Crystal & Symmetry & Case & Theory & Remark & Result \\
\hline
the reaction Mo(HCl)(NH)Cl* → Mo(NH)Cl* + HCl* on Mo/N-terminated β-Mo2N(001) & - & - & RPBE//rev-vdW-DF2 & this method puts whole depositions too far uphill & surface reaction energy ΔE, each adsorbate in its own cell 0.05 eV \\
amorphous InGaZnO₄ cooled from the melt at 270 K/ps & - & Ga atom (with a share of the trapped electrons; neighbours O at 1.86, 1.93 and 1.97 Å; nearest metal In at 2.60 Å; 2.41 Å from the defect) at an O vacancy holding one H (charge -1; as H on metal; the missing O was bonded to 1 In, 1 Ga and 2 Zn; nearest metals Ga at 1.9 Å, Zn at 2.1 Å, In at 2.3 Å, Ga at 2.4 Å and Zn at 2.5 Å) & r2SCAN ΔSCF & not checked against measurements; a learned potential made the glass; metals trap two of the electrons, and in HSE06 such forms are almost never as stable as charge +1; without the cell's charged background, about 0.2 eV higher per unit of positive charge & Ga 2p XPS binding energy shift vs. the mean over Ga atoms in the defect-free film -0.74 eV \\
[Ga(C₂H₃O₂)(OH)(H₂O)₄]+ in water & - & octahedral, singlet, ligand bound by 1 carboxyl O; ligand, in any protonation state: acetate & ωB97M-V/SMD//B3LYP-D4 with no outer waters & - & HOMO level -10.701 eV; lowest unoccupied MO energy (orbital may be spatially diffuse) 0.374 eV; solvation energy from a continuum solvent model -353.6 kJ mol⁻¹; dipole moment in the center-of-mass frame 10.79 D \\
cubic indium oxide & - & Co substitutional on In, charge 0, spin 2, on the In site with 6 O at a mean 2.18 Å, about S6 symmetry, nucleus: Co with 6 O at 2.06 to 2.08 Å, part of the defect and with the most spin & DFT-HSE06 & transition-metal guests' couplings missed their lab check; the orbital term is left out, and may be large & ⁵⁹Co principal A value of smallest magnitude -129 MHz; principal component of A(⁵⁹Co) with intermediate magnitude -129 MHz; ⁵⁹Co principal hyperfine coupling constant of largest magnitude -265 MHz; core-polarization contribution to the isotropic hyperfine coupling of ⁵⁹Co -212 MHz \\
m-ZrO₂(-111) hydroxylated with 4.5 bridging OH nm⁻² & - & reaction Hf(MeCp)2Me(OMe) → Hf(MeCp)2(OMe)* + Me* (Hf(MeCp)2Me(OMe) = methoxo(methyl)bis(methylcyclopentadienyl)hafnium), 10 Pa gas pressure, 1.33 nm² cell & transition-state theory on r2SCAN+rVV10 & this method missed its lab check on sticking probabilities; includes a rearrangement of the surface; with estimated vibrations & log10 of the attempt frequency for reaction from the adsorbed state in s⁻¹ at 250 °C 13.6; log10 of the surface reaction rate constant relative to the adsorbed state, k in s⁻¹, T = 250 °C 4.1 \\
Σ5 (740)/(810)[001] asymmetric tilt grain boundary in diamond-cubic Si & - & - & DFT-r2SCAN & - & largest interstitial void radius, measured to the nearest nucleus 2.55 Å \\
α-quartz silica & P3₂21, #154 & Y substitutional on Si & DD-RSH-CAM & a further charge may be stable; this method missed its lab check & minimum stable charge state -1 e \\
clean α-Al₂O₃(0001) surface & - & surface Al atom (bonded to 3 O, and to Cl of the adsorbate; 0.4 Å above the adsorbate-free surface's top heavy atom) beside reacted BCl3 (split into BCl2 (on Al and O) and Cl (on Al)), at a coverage of 0.73/nm² & r2SCAN ΔSCF on r2SCAN+rVV10 geometries & its lab check passed, but had no case like this; its calibration, in a metal, may not carry over; other products may be lower & Al 2p3/2 core-electron binding energy (CEBE) from the adsorbate-free substrate's vacuum level on a scale anchored to one measured line 79.47 eV \\
third intermediate in the aqueous cleavage of the Al-O bond of Al(OH)2(H2O)-OSi(OH)3 (a cluster model of a silicate of Al) by HF2⁻ with NH4⁺ & - & 3 further explicit waters, etchant at 1 mol/L, its parts already together, a path on which the metal first binds the new group; at this point: with the bond whole and a new group other than water on the metal & B3LYP-D4/C-PCM & - & r(Al–O_leaving) 2.087 Å \\
cyclo[CH₂CH₂CH₂CH₂CH₂CH₂CH₂CH₂]* → cyclo[CH₂CH₂CH₂CH₂CH₂CH₂CH₂CH]* + H* on Ru(0001) & - & - & RPBE//rev-vdW-DF2 & the reactant is unbound in this method, so this means little & activation energy (E_a) relative to the adsorbed reactant state 0.98 eV \\
ScAl7N8 & Cm & interstitial Co, an ordered alloy & DFT-r2SCAN & - & Bader charge of the Co atom in charge state +3 0.89 e; Bader charge of the Co atom in charge state +2 0.67 e; Bader charge of the Co atom in charge state +1 0.37 e; Bader charge of the Co atom in charge state 0 -0.28 e; Bader charge of the Co atom in charge state -1 -0.76 e \\
reaction PtF6* + Si* → PtF5* + SiF* on Si-terminated PtSi(011) (axes b < a < c) & - & - & r2SCAN+rVV10//rev-vdW-DF2 & the same calculation in rev-vdW-DF2 missed its lab check; the surface itself rearranges; DFT didn't follow the whole path & barrier height from the separately adsorbed reactants 0.90 eV \\
dissociation of adsorbed H₂ into 2 H adatoms on Mo(110) with (CH₃)₃CN preadsorbed at 1.7 nm⁻² & - & 1.75 nm² surface supercell & optB88-vdW//rev-vdW-DF2 & not checked against measurements & surface reaction energy ΔE, each adsorbate in its own cell -1.11 eV \\
reaction Rh(acac)(cod)* → Rh(cod)* + acac* on Rh(211) & - & acac: acetylacetonate, cod: 1,5-cyclooctadiene & harmonic transition-state theory on RPBE//rev-vdW-DF2 & DFT didn't follow the whole path & log₁₀ of the forward rate constant k_f (s⁻¹) at 200 °C 11.6; log₁₀ of the forward rate constant k_f (s⁻¹) at 300 °C 11.9; log₁₀ of the forward rate constant k_f (s⁻¹) at 400 °C 12.1; 300 °C reverse rate constant per site at unit coverages, log10(k/s⁻¹) -3.2; log10 of the probability of reaction per surface impingement from the gas at 300 °C -8.4 \\
gaseous Y(SMe)3 & - & name: tris(methanethiolato)yttrium & ωB97M-V//ωB97X-D3(BJ) & - & S 3p contribution to the orbital from which the electron is removed in vertical ionisation 86 %; H 1s contribution to the orbital from which the electron is removed in vertical ionisation 6 %; Y 4d contribution to the orbital from which the electron is removed in vertical ionisation 5 %; rms radius of the hole orbital for vertical ionization 1.9 Å \\
3-atom Ta cluster on bare θ-TaN(0001), ending in Ta & - & lowest-energy flat-lying configuration & DFT-PBEsol & - & min. d(Ta–Ta), intracluster 2.63 Å; shortest bond length to surface Ta 2.67 Å; Q_Bader of the cluster -0.30 e; net Hirshfeld spin moment of the cluster 0.0 μ_B; adhesion energy relative to the free cluster frozen in its supported geometry (positive = bound) 13.92 eV \\
non-crystalline HfO₂ with 6.7 surface OH groups per square nanometer & - & reaction O-[C4H12NSi]* + HfCp(NMe2)3 → O-Hf(C5H5)(NMe2)2* + [C4H12NSi]NMe2 (HfCp(NMe2)3 = (cyclopentadienyl)tris(dimethylamido)hafnium) at a full inhibitor layer of bis(dimethylamino)dimethylsilane (bound by SiMe2(NMe2)2 + H* → SiC4H12N* + C2H7N; 1.7 per nm²), 1.19 nm² surface unit cell & optB88-vdW//r2SCAN+rVV10 & not checked against measurements; a higher saddle may lie on the way; an unconfirmed saddle; one patch of a glass that a learned potential made; other bonds change too & ΔE_TS (vs. separated reactants) 1.04 eV; E_TS − E_IS, with the adsorbed state as initial state (IS) 2.05 eV \\
bare Cu(111) & - & reaction Ru(EtCp)2 → C14H17Ru* + H* (by C-H scission; Ru(EtCp)2 = bis(ethylcyclopentadienyl)ruthenium) at a full inhibitor layer of pivalic acid (bound by tBuCOOH → C5H9O2* + ½ H2; 3.4 per nm²), 1.48 nm² cell & optB88-vdW//r2SCAN+rVV10 & not checked against measurements; an unconfirmed saddle; the inhibitors move aside, over an unknown barrier & ΔE_TS (vs. separated reactants) 1.70 eV; E_TS − E_IS, with the adsorbed state as initial state (IS) 2.42 eV; inhibitor-induced shift in transition-state energy (inhibited minus uninhibited surface, each at its best site) 1.52 eV \\
silver adatom on a free-standing trigonal-prismatic (2H) MoS₂ monolayer & - & - & rev-vdW-DF2 & not checked against measurements & uncharged-defect formation energy (μ_Ag from bulk fcc Ag) 2.04 eV \\
elementary step CHCHCHCHCHCH* → CHCHCHCHCHC* + H* on the Al-terminated (110) surface of γ-TiAl & - & - & optB88-vdW//rev-vdW-DF2 & not checked against measurements & surface reaction energy ΔE, each adsorbate in its own cell -0.62 eV \\
wurtzite GaN co-doped with Ca (16.7% of cation sites) and Ta (8.33% of cation sites) & - & zero stress, one Ga₃₆Ca₈Ta₄N₄₈ special quasirandom structure (SQS) & DFT-PBEsol & not checked against measurements & squared thickness-mode coupling factor k_t² 3.8 % \\
CF3COOH adsorbed on bare Cu2O(111) & - & coverage 0.81 per nm², reacted: split into C2O2F3 (on Cu) and H (on O), 1 O-H bond opened & r2SCAN+rVV10 & not checked against measurements; other products may be lower & reactive adsorption energy from the gas (negative if exothermic) -1.68 eV \\
reaction NbCl₄(NCO)(g) + e⁻ → NbCl₄(g) + NCO⁻(g) & - & - & ωB97M-V//ωB97X-D3(BJ) & not checked against measurements & thermochemical onset at 0 K -0.51 eV \\
pristine W(110) & - & reaction MoCp2H2 → MoH(C5H5)2* + H* (MoCp2H2 = bis(cyclopentadienyl)dihydridomolybdenum) at a full inhibitor layer of acetic acid (bound by AcOH → C2H3O2* + ½ H2; 7.4 per nm²), 10 Pa gas pressure, 1.48 nm² cell & transition-state theory on rev-vdW-DF2//r2SCAN+rVV10 & not checked against measurements; from a constrained structure, not a true saddle; the final products' energy is unknown; the inhibitors move aside, over an unknown barrier; with estimated vibrations & log10(r_net / s⁻¹) per site at 150 °C, competing reactions neglected -61.4; log10(r_net / s⁻¹) per site at 250 °C, competing reactions neglected -49.9; log10(r_net / s⁻¹) per site at 350 °C, competing reactions neglected -42.0 \\